[PBEsol on HSE06 geometries] wurtzite aluminum nitride, Ga-Li pair (GaAl–LiAl), charge 0, spin 1, about Cs symmetry, nucleus: Al with 4 N at 1.87 to 1.91 Å, 4.62 Å from the atom with the most spin, mean of 2 alike (remark: the isotropic part lacks core polarization): a_iso(²⁷Al) = -9.78 MHz, b(²⁷Al) = (A∥ − A_iso)/2 = 0.44 MHz